First-principles data

Crystal, Symmetry, System, Method, Volume [Å³/atom]
N3ScW, P2_1/m, -, DFT (r2SCAN), 13.9
Al3GaN4, P-4m2, under biaxial strain of +1% in the (100) plane, DFT-PBEsol, 10.9
Co8SnGe, C2/m, -, DFT (r2SCAN), 13.4
CdCu2Mg, Fm-3m, -, SG4, 15.2